At the HSEsol+SOC level, the (110) surface of ScZrRuAg [P4mm] (4.5 Å film) shows an electron work function of 3.7 eV.